fluorinated m-HfO₂(001) with 7.6 bridging F/nm², surface Hf atom (bonded to 4 O and 2 F, and to N of the adsorbate; 0.9 Å below the adsorbate-free surface's top heavy atom) beside reacted trisilylamine (split into H6NSi2 (on Hf) and SiH3 (on O)), adsorbed at a surface density of 0.95 × 10¹⁴ per cm²; HSE06 ΔSCF on r2SCAN+rVV10 geometries (remark: its lab check passed, but had no case like this; one of several forms of this termination; the surface is metastable, as it has a lower form; other products may be lower; less sure for a transition metal in a compound); Hf 4f7/2 binding energy shift relative to the substrate peak 0.30 eV